SiMe2(NMe2)2 adsorbed on bare Ru(0001), undissociated, 0.99 molecules/nm² / rev-vdW-DF2 / shortest bond from adsorbate N to surface Ru 2.32 Å
gas-phase dissociative electron attachment e⁻ + RhCp(CO)(CNMe) → Rh(CO)(CNMe)⁻ + Cp, CNMe: methyl isocyanide / ωB97M-V//ωB97X-D3(BJ) (remark: not checked against measurements) / thermodynamic threshold energy at 0 K 2.36 eV
self-trapped holes (a peroxide at charge +2) in amorphous Ga-Zn oxide (Ga:Zn = 2:1), on atoms within a few Å of an O site at the top of the valence band, originally bonded to Ga at 1.82 Å, Zn at 1.90 Å, Zn at 1.94 Å, Fermi level at the conduction band minimum, against the perfect film / HISS (remark: a learned potential made the glass; not checked against measurements, and a related check on crystals missed; a single hole may be bound too weakly; one site in one model; a lower form of another sort isn't counted) / formation energy in charge state +1 3.49 eV
the aqueous cleavage of the Si-H bond of Si(GeH3)(OH)2-H (a cluster model of SiGe) by HF, 3 further explicit waters, etchant at 1 mol/L, associative path / ωB97M-V/SMD//B3LYP-D4 (remark: this method missed its lab check) / Gibbs free energy of activation ΔG‡ at 25 °C for the greatest climb from the reactants or any previously reached minimum 68.7 kJ mol⁻¹ / log10 of the pseudo-first-order Eyring rate constant per bond in s⁻¹ at 25 °C and 1 mol/L etchant 0.8 / decimal logarithm of the second-order Eyring rate coefficient per bond in dm³ mol⁻¹ s⁻¹ at 25 °C and infinite dilution 0.8